DFT results

Calculations on the reaction MoO2Cl2 → MoO2Cl* + Cl* at a full inhibitor layer of butanal (bound by butanal → C4H7O* + ½ H2; 4.0 per nm²), less one molecule per cell, on bare tungsten(110) (1.48 nm² periodic slab model) with r²SCAN+rVV10 (remark: an unconfirmed saddle) yield a Bader charge of the reacting W atom at the transition state of 0.08 e, a Bader charge of the reacting Mo atom at the transition state of 1.47 e and a Bader charge of the reacting Cl atom at the transition state of -0.61 e.